Computed values

Calculations on a neutral manganese-on-nickel antisite defect (MnNi) (next to 4 Mn, 6 Ni and 2 Pt) in Ni3Pt3Mn2 (P4mm) (32 atoms per supercell, pure elements as reference) with MACE-MPA-0 (machine-learned potential) yield a defect formation energy of 0.4 eV.

Calculations on a sheet of TiS2 (P-3m1) (2-layer) with PBE+D3(BJ) yield a vacuum work function of 5.8 eV.

With GGA-PBEsol, we obtain for MgScPtSi (P63mc) a volume per atom of 17 Å³/atom.

Calculations on the (100) surface of EuRh2As2 (I4/mmm) (4.0 Å film) with r²SCAN yield a vacuum work function of 4.6 eV.

With GGA-PBE, we obtain for a neutral zinc-on-selenium antisite defect (ZnSe) in wurtzite ZnSe (36-atom supercell) an average outward displacement of the defect's nearest neighbors of 0.068 Å and a displacement d_max of the most displaced host atom of 0.117 Å.

With r²SCAN, we obtain for Hg3Li (P6_3/mmc) (with +1.2% equibiaxial strain applied parallel to (0001)) a density of states N(E) averaged over approximately EF ± 0.4 eV of 0.270 states/eV per atom.

With PET-MAD-S 1.6 (machine-learned potential), we obtain for a neutral silicon vacancy (VSi) in Pd6GeSi2 (P31m) (27 atoms per supercell, pure elements as reference) a defect formation energy of 1.4 eV.

Calculations on an ordered Cd0.2Zn0.8Se(100) slab (I-4m2) (4.1 Å thin film) with GGA-PBEsol yield an electron affinity (EA) of 3.4 eV.

With HSE06@PBE, we obtain for the (010) surface of HfZrO4 (Pc) (15.1 Å film) a computed electronic band gap of 5.3 eV.

Calculations on a sheet of Zr4S6TeSe with GGA-PBE yield a computed electronic band gap of 0.3 eV.

With r²SCAN, we obtain for a neutral Bi-on-Sc antisite in a sheet of ScGeBiTe4 (28-atom cell) (remark: doubtful) an electron affinity (EA) of 4.7 eV.

Calculations on ordered SnSe0.5Te0.5 (C2/m) with DFT-LDA yield an enthalpy of formation of -0.3 eV atom⁻¹.